DFT results

Task: estimate the HSE06 on r²SCAN geometries result for an In atom (bonded to 6 O; 3.47 Å from the defect) at interstitial H (charge -1; as H on metal; nearest metals Zn at 1.6 Å, Zn at 1.7 Å, Ga at 2.7 Å, In at 2.9 Å and In at 3.3 Å) in amorphous InGaZnO4 quenched at 3 K/ps (remark: such values missed their lab check, which had only other elements; a learned potential made the glass; usually not the lowest form at this charge).
Answer: ¹¹⁵In NQCC (C_Q) -294 MHz

Task: estimate the r2SCAN meta-GGA result for an In atom (bonded to 5 O at 2.09 to 2.16 Å) in amorphous In-Ga-Zn-O (In:Ga:Zn = 1:1:2) (defect-free, quenched sample 4) (remark: such values missed their lab check, which had only other elements; a learned potential made the glass).
Answer: ¹¹⁵In NQCC (C_Q) 296 MHz and ηQ 0.21

Q: What does r2SCAN meta-GGA give for an In atom (bonded to 4 O; 3.13 Å from the defect) at an O vacancy (charge +2; the missing O was bonded to 2 In and 1 Zn; nearest metals In at 2.2 Å, Zn at 2.4 Å, In at 2.4 Å, In at 3.1 Å and Zn at 3.2 Å) in amorphous In-Ga-Zn-O (In:Ga:Zn = 2:1:1) (remark: such values missed their lab check, which had only other elements; a learned potential made the glass)?
A: The ¹¹⁵In NQCC (C_Q) is -195 MHz and the ηQ is 0.72.

Task: estimate the HSE06 on r²SCAN geometries result for an In atom (with a share of the trapped electrons; neighbours O at 2.18, 2.21, 2.27, 2.35 and 2.41 Å; nearest metal Zn at 2.71 Å; 2.0 Å from the defect) at an O vacancy (charge 0; the missing O was bonded to 2 In and 3 Zn; nearest metals Zn at 1.7 Å, In at 2.0 Å, Zn at 2.2 Å, Zn at 2.6 Å and In at 2.6 Å) in indium zinc oxide (amorphous, 1 In per 1 Zn) (remark: such values missed their lab check, which had only other elements; a learned potential made the glass; the sign means little, as η is near 1).
Answer: ¹¹⁵In NQCC (C_Q) 220 MHz and ηQ 0.89

Q: What does LAK on r²SCAN geometries give for an In atom (bonded to 5 O; to 6 O without the defect; 3.68 Å from the defect) at an O vacancy holding one H (charge -1; as H on metal; the missing O was bonded to 3 In and 1 Ga; nearest metals Ga at 2.3 Å, In at 2.3 Å, In at 2.4 Å, In at 2.5 Å and Zn at 3.1 Å) in amorphous In-Ga-Zn-O (In:Ga:Zn = 1:2:1) (remark: such values missed their lab check, which had only other elements; a learned potential made the glass; it may ionize in a larger cell; metals trap two of the electrons, and in HSE06 such forms are almost never as stable as charge +1; includes a lasting rearrangement of the glass)?
A: The ¹¹⁵In NQCC (C_Q) is -180 MHz.

Q: What does r2SCAN meta-GGA give for an In atom (bonded to 6 O; to 5 O without the defect; 2.92 Å from the defect) at interstitial H (charge -1; as a hydroxyl; nearest metals Ga at 2.7 Å, Zn at 2.7 Å, In at 2.9 Å, In at 2.9 Å and In at 3.1 Å) in amorphous In-Ga-Zn-O (In:Ga:Zn = 2:2:1) (remark: such values missed their lab check, which had only other elements; a learned potential made the glass; metals trap two of the electrons, and in HSE06 such forms are almost never as stable as charge +1)?
A: The ¹¹⁵In NQCC (C_Q) is -233 MHz and the ηQ is 0.60.

Q: What does r2SCAN meta-GGA give for an In atom (bonded to 4 O; 3.19 Å from the defect) at an O vacancy holding two H (charge 0; as two H on metals; the missing O was bonded to 2 In and 1 Ga; nearest metals Ga at 1.8 Å, In at 2.1 Å, Zn at 3.0 Å, In at 3.2 Å and Zn at 3.4 Å) in amorphous In-Ga-Zn-O (In:Ga:Zn = 5:1:6) (remark: such values missed their lab check, which had only other elements; a learned potential made the glass; includes a lasting rearrangement of the glass)?
A: The ¹¹⁵In NQCC (C_Q) is -178 MHz and the ηQ is 0.89.

Task: estimate the LAK on r²SCAN geometries result for an In atom (bonded to 5 O; 3.91 Å from the defect) at an O vacancy holding two H (charge +2; as one H on metal and a hydroxyl; the missing O was bonded to 4 In; nearest metals In at 2.0 Å, In at 2.1 Å, In at 2.7 Å, In at 2.8 Å and In at 3.8 Å) in amorphous In2O3 (remark: such values missed their lab check, which had only other elements; a learned potential made the glass).
Answer: ¹¹⁵In NQCC (C_Q) 264 MHz

Q: What does HSE06 on r²SCAN geometries give for an In atom (bonded to 5 O; 2.90 Å from the defect) at interstitial H (charge +1; as a hydroxyl; nearest metals Zn at 2.3 Å, Zn at 2.4 Å, Zn at 2.8 Å, In at 2.9 Å and Zn at 2.9 Å) in amorphous In-Ga-Zn-O (In:Ga:Zn = 4:2:3) (remark: such values missed their lab check, which had only other elements; a learned potential made the glass)?
A: The ¹¹⁵In NQCC (C_Q) is -255 MHz.

Q: What does r2SCAN meta-GGA give for an In atom (bonded to 6 O at 2.07 to 2.53 Å) in indium gallium oxide (amorphous, 1 In per 2 Ga) (defect-free, quenched sample 1) (remark: such values missed their lab check, which had only other elements; a learned potential made the glass)?
A: The ¹¹⁵In NQCC (C_Q) is 244 MHz and the ηQ is 0.75.

Q: What does LAK on r²SCAN geometries give for an In atom (with a share of the trapped electrons; neighbours O at 2.15, 2.21, 2.21 and 2.25 Å; nearest metal In at 3.01 Å; 1.31 Å from the defect) at an O vacancy (charge 0; the missing O was bonded to 3 In; nearest metals In at 1.3 Å, In at 1.9 Å, In at 2.6 Å, In at 3.6 Å and Zn at 3.8 Å) in amorphous In-Ga-Zn-O (In:Ga:Zn = 3:1:2) (remark: such values missed their lab check, which had only other elements; a learned potential made the glass)?
A: The ¹¹⁵In NQCC (C_Q) is 120 MHz and the ηQ is 0.74.

Task: estimate the LAK on r²SCAN geometries result for an In atom (bonded to 5 O at 2.07 to 2.37 Å) in amorphous In-Ga-Zn-O (In:Ga:Zn = 4:1:1) (defect-free, quenched sample 2) (remark: such values missed their lab check, which had only other elements; a learned potential made the glass).
Answer: ¹¹⁵In NQCC (C_Q) 233 MHz

Task: estimate the LAK on r²SCAN geometries result for an In atom (bonded to 6 O; to 5 O without the defect; 2.92 Å from the defect) at interstitial H (charge +1; as a hydroxyl; nearest metals Ga at 2.3 Å, Zn at 2.7 Å, In at 2.7 Å, Ga at 2.9 Å and In at 2.9 Å) in amorphous In-Ga-Zn-O (In:Ga:Zn = 1:3:2) (remark: such values missed their lab check, which had only other elements; a learned potential made the glass).
Answer: ¹¹⁵In NQCC (C_Q) 261 MHz

Task: estimate the r2SCAN meta-GGA result for an In atom (bonded to 5 O; to 6 O without the defect; 2.99 Å from the defect) at interstitial H (charge -1; as H on metal; nearest metals Zn at 1.6 Å, Zn at 1.7 Å, Zn at 2.9 Å, In at 2.9 Å and Ga at 3.0 Å) in amorphous In-Ga-Zn oxide (In:Ga:Zn = 5:1:3) (remark: such values missed their lab check, which had only other elements; a learned potential made the glass; usually not the lowest form at this charge).
Answer: ¹¹⁵In NQCC (C_Q) 245 MHz and ηQ 0.54

Task: estimate the r2SCAN meta-GGA result for an In atom (with a share of the trapped electrons; neighbours O at 2.07, 2.09, 2.09 and 2.31 Å; nearest metal Ga at 2.79 Å; 1.86 Å from the defect) at an O vacancy (charge 0; the missing O was bonded to 3 In and 1 Ga; nearest metals Ga at 1.6 Å, In at 1.9 Å, In at 2.4 Å, In at 2.5 Å and In at 3.7 Å) in indium gallium oxide (amorphous, 3 In per 1 Ga) (remark: such values missed their lab check, which had only other elements; a learned potential made the glass).
Answer: ¹¹⁵In NQCC (C_Q) 184 MHz and ηQ 0.22

Task: estimate the LAK on r²SCAN geometries result for an In atom (neighbours O at 2.12, 2.12, 2.14 and 2.27 Å; H at 1.78 and 2.34 Å; nearest metal Ga at 3.07 Å; 1.78 Å from the defect) at an O vacancy holding two H (charge 0; as two H on metals; the missing O was bonded to 2 In and 1 Ga; nearest metals Ga at 1.9 Å, In at 2.1 Å, In at 2.2 Å, Ga at 3.6 Å and In at 3.7 Å) in indium gallium oxide (amorphous, 1 In per 1 Ga) (remark: such values missed their lab check, which had only other elements; a learned potential made the glass).
Answer: ¹¹⁵In NQCC (C_Q) -336 MHz and ηQ 0.63

Q: What does HSE06 on r²SCAN geometries give for an In atom (bonded to 6 O; 2.84 Å from the defect) at interstitial H (charge -1; as a hydroxyl; nearest metals Ga at 2.3 Å, Zn at 2.5 Å, Ga at 2.6 Å, In at 2.8 Å and In at 2.8 Å) in amorphous In-Ga-Zn-O (In:Ga:Zn = 3:2:1) (remark: such values missed their lab check, which had only other elements; a learned potential made the glass; metals trap two of the electrons, and in HSE06 such forms are almost never as stable as charge +1; includes a lasting rearrangement of the glass)?
A: The ¹¹⁵In NQCC (C_Q) is 268 MHz.

Task: estimate the HSE06 on r²SCAN geometries result for an In atom (bonded to 6 O; 2.57 Å from the defect) at interstitial H (charge +1; as a hydroxyl; nearest metals In at 2.4 Å, Ga at 2.5 Å, In at 2.6 Å, Ga at 3.0 Å and Ga at 3.4 Å) in indium gallium oxide (amorphous, 1 In per 5 Ga) (remark: such values missed their lab check, which had only other elements; a learned potential made the glass).
Answer: ¹¹⁵In NQCC (C_Q) 168 MHz

Q: What does r²SCAN with semicore states give for an In atom (bonded to 5 O at 2.05 to 2.27 Å) in amorphous In-Ga-Zn-O (In:Ga:Zn = 3:1:1) (defect-free, quenched sample 1) (remark: such values missed their lab check, which had only other elements; a learned potential made the glass)?
A: The ¹¹⁵In NQCC (C_Q) is 368 MHz.

Q: What does LAK on r²SCAN geometries give for an In atom (bonded to 5 O; 2.97 Å from the defect) at an O vacancy (charge 0; the missing O was bonded to 1 In and 2 Zn; nearest metals In at 1.2 Å, Zn at 2.3 Å, Zn at 2.4 Å, In at 3.0 Å and Zn at 3.1 Å) in amorphous In-Ga-Zn oxide (In:Ga:Zn = 2:1:3) (remark: such values missed their lab check, which had only other elements; a learned potential made the glass; includes a lasting rearrangement of the glass)?
A: The ¹¹⁵In NQCC (C_Q) is -253 MHz.

Q: What does HSE06 on r²SCAN geometries give for an In atom (bonded to 6 O at 2.09 to 2.44 Å) in amorphous In-Ga-Zn-O (In:Ga:Zn = 10:1:1) (defect-free, quenched sample 1) (remark: such values missed their lab check, which had only other elements; a learned potential made the glass)?
A: The ¹¹⁵In NQCC (C_Q) is 276 MHz.

Task: estimate the HSE06 on r²SCAN geometries result for an In atom (bonded to 5 O; to 6 O without the defect; 2.24 Å from the defect) at an O vacancy holding one H (charge -1; as H on metal; the missing O was bonded to 3 In and 1 Zn; nearest metals Zn at 1.8 Å, In at 1.8 Å, In at 2.2 Å, Zn at 2.9 Å and In at 3.2 Å) in indium zinc oxide (amorphous, 2 In per 1 Zn) (remark: such values missed their lab check, which had only other elements; a learned potential made the glass; it may ionize in a larger cell; metals trap two of the electrons, and in HSE06 such forms are almost never as stable as charge +1).
Answer: ¹¹⁵In NQCC (C_Q) 271 MHz

Task: estimate the LAK on r²SCAN geometries result for an In atom (bonded to 5 O; 3.98 Å from the defect) at an O vacancy holding one H (charge +1; as H on metal; the missing O was bonded to 1 In and 3 Zn; nearest metals Zn at 1.6 Å, Zn at 2.3 Å, In at 2.3 Å, Zn at 2.9 Å and Zn at 3.6 Å) in indium zinc oxide (amorphous, 1 In per 2 Zn) (remark: such values missed their lab check, which had only other elements; a learned potential made the glass; includes a lasting rearrangement of the glass).
Answer: ¹¹⁵In NQCC (C_Q) 200 MHz

Q: What does LAK on r²SCAN geometries give for an In atom (bonded to 6 O; 3.64 Å from the defect) at interstitial H (charge -1; as a hydroxyl; nearest metals Zn at 2.2 Å, Zn at 2.3 Å, In at 2.5 Å, In at 2.6 Å and In at 2.6 Å) in indium zinc oxide (amorphous, 1 In per 3 Zn) (remark: such values missed their lab check, which had only other elements; a learned potential made the glass; it may ionize in a larger cell; metals trap two of the electrons, and in HSE06 such forms are almost never as stable as charge +1; includes a lasting rearrangement of the glass)?
A: The ¹¹⁵In NQCC (C_Q) is -72 MHz.